Computed values

HfCp(NMe2)3 adsorbed on hydroxylated monoclinic ZrO2(-111), with 4.5 bridging OH per nm², coverage 0.75 per nm², intact by r2SCAN+rVV10 (remark: at best metastable, as a reacted form is lower in r2SCAN+rVV10) => slab deformation energy 0.43 eV, adsorbate deformation energy 1.34 eV, interaction term of the adsorption energy, with adsorbate and surface in their deformed geometries -3.05 eV, nonlocal dispersion contribution to the adsorption energy -0.93 eV
gaseous MoO2Cl(OMe)⁻, doublet, anion of: chloro(methoxo)dioxomolybdenum by ωB97X-D3(BJ) => Hirshfeld charge on Mo 0.71 e, stockholder (Hirshfeld) charge on each O atom attached solely to the central Mo -0.49 e, Hirshfeld charge on Cl -0.36 e, q_Hirshfeld(OMe) -0.38 e, Hirshfeld spin density on Mo 0.80, spin population (Hirshfeld) of each terminal oxygen attached to the central molybdenum 0.03
gas-phase reaction Mo(CO)5 + SiH3OH → MoH(OSiH3)(CO)5, second reactant: a molecular model of a lone silanol, in its smallest model; surface modeled: silica by ωB97M-V//ωB97X-D3(BJ) => κ_Eckart (highest TS, 100 °C) 2.7, κ_Eckart (highest TS, 200 °C) 1.8, κ_Eckart (highest TS, 300 °C) 1.5, κ_Eckart (highest TS, 400 °C) 1.3
adsorbate-free β-Si3N4(0001) surface, band of the C-H stretch of CH3 bonded to N (the 3rd highest in wavenumber of 3 such; one mode per cell) at the reacting site after the step Hf(NEtMe)4 → Hf(NEtMe)3* + NEtMe*, A_cell = 1.5 nm² by PBEsol (remark: such values missed their lab check in r2SCAN+rVV10; the product may have lower forms) => harmonic frequency 2609 cm-1